When La4BiTe7 (space group P-4m2) is calculated with r2SCAN+rVV10, the ε_2^inter(3 eV) is 9.9 and the ε_2^inter(5 eV) is 11. When Bi₄In₆Ba (space group P-6m2, no. 187) is calculated with r2SCAN+rVV10, the ε_2^inter(0.5 eV) is 87, the ε_2^inter(0.75 eV) is 56, the ε_2^inter(1 eV) is 51, the ε_2^inter(1.25 eV) is 41, the ε_2^inter(1.5 eV) is 37 and the ε_2^inter(2 eV) is 35. We ran r2SCAN on CoTa₂B₂ (space group Immm, no. 71) and found that its ε_2^inter(3 eV) is 14 and its ε_2^inter(5 eV) is 11. We ran r2SCAN on Mo2Ni6P3 (space group Pmmn) and found that its ε_2^inter(3 eV) is 14 and its ε_2^inter(5 eV) is 8.6. When BaSn2Bi (space group Cmcm) is calculated with r2SCAN+rVV10, the ε_2^inter(0.5 eV) is 56, the ε_2^inter(0.75 eV) is 53, the ε_2^inter(1 eV) is 48, the ε_2^inter(1.25 eV) is 34, the ε_2^inter(1.5 eV) is 30 and the ε_2^inter(2 eV) is 20. When PtPd₉La₃B₂ (space group P-3m1, no. 164) is calculated with r2SCAN, the ε_2^inter(3 eV) is 12 and the ε_2^inter(5 eV) is 8.4. When Ti₂Hf₃Sc (space group P-62m, no. 189) is calculated with r2SCAN, the ε_2^inter(3 eV) is 16 and the ε_2^inter(5 eV) is 7.3. When Ti₂Sc (space group Cmcm, no. 63) is calculated with r2SCAN, the ε_2^inter(3 eV) is 14 and the ε_2^inter(5 eV) is 5.6. When InAuPdBa (space group R3m, no. 160) is calculated with r2SCAN, the ε_2^inter(0.5 eV) is 61, the ε_2^inter(0.75 eV) is 24, the ε_2^inter(1 eV) is 19, the ε_2^inter(1.25 eV) is 17, the ε_2^inter(1.5 eV) is 9.8 and the ε_2^inter(2 eV) is 6.4. We ran r2SCAN on TaCrPt2 (space group P4/mmm) and found that its ε_2^inter(3 eV) is 23 and its ε_2^inter(5 eV) is 11. When MnPd2Au (space group P4/mmm) is calculated with r2SCAN, the ε_2^inter(0.5 eV) is 19, the ε_2^inter(0.75 eV) is 13, the ε_2^inter(1 eV) is 12, the ε_2^inter(1.25 eV) is 14, the ε_2^inter(1.5 eV) is 18 and the ε_2^inter(2 eV) is 31. When PdNb₂Se₂S₄ (space group C2/m, no. 12) is calculated with r2SCAN+rVV10, the ε_2^inter(0.5 eV) is 13, the ε_2^inter(0.75 eV) is 7.0, the ε_2^inter(1 eV) is 5.8, the ε_2^inter(1.25 eV) is 5.7, the ε_2^inter(1.5 eV) is 7.0 and the ε_2^inter(2 eV) is 8.2. We ran r2SCAN on Zr3Pd2PtGa3 (space group P-6) and found that its ε_2^inter(0.5 eV) is 31, its ε_2^inter(0.75 eV) is 32, its ε_2^inter(1 eV) is 29, its ε_2^inter(1.25 eV) is 29, its ε_2^inter(1.5 eV) is 26 and its ε_2^inter(2 eV) is 28. We ran r2SCAN on SnCoFeZr (space group F-43m, no. 216) and found that its ε_2^inter(0.5 eV) is 36, its ε_2^inter(0.75 eV) is 34, its ε_2^inter(1 eV) is 20, its ε_2^inter(1.25 eV) is 19, its ε_2^inter(1.5 eV) is 17 and its ε_2^inter(2 eV) is 15. We ran r2SCAN on Mo₂C (space group P-31m, no. 162) and found that its ε_2^inter(0.5 eV) is 119, its ε_2^inter(0.75 eV) is 64, its ε_2^inter(1 eV) is 38, its ε_2^inter(1.25 eV) is 29, its ε_2^inter(1.5 eV) is 26 and its ε_2^inter(2 eV) is 25. When ZnRhNi₂Sc₄ (space group R-3m, no. 166) is calculated with r2SCAN, the ε_2^inter(0.5 eV) is 79, the ε_2^inter(0.75 eV) is 38, the ε_2^inter(1 eV) is 18, the ε_2^inter(1.25 eV) is 11, the ε_2^inter(1.5 eV) is 11 and the ε_2^inter(2 eV) is 8.3.